Computed values

monoclinic As1 Cd2 P3 Sn2 (C2, no. 5), Va_As center by HSE06 -> charge-state transition level (1+/0) referenced to the VBM 0.36 eV, donor ionization energy (1+/0) 0.61 eV, acceptor ionization energy (0/1−) 0.63 eV, charge-state transition level (0/1−) under the CBM 0.34 eV